First-principles data

## TaNbV₃ (space group #8)
vdW-DF-cx results
remark: doubtful: it includes the strain energy of another functional's geometry
mixing energy relative to TaNb₄ and TaV₄ in the I4/m structure: 31.79 meV per atom